* alpha-cristobalite SiO2 (101) surface, single silanol coverage 4.9 /nm², reaction O-H* + Hf(NEt2)4 → O-Hf(NEt2)3* + HNEt2 (first ligand exchange), surface supercell of 1.63 nm²: HSE06-D3(BJ)//r2SCAN+rVV10 (remark: not checked against measurements; includes a rearrangement after desorption; other bonds change too) ΔE_des of the gaseous product -0.55 eV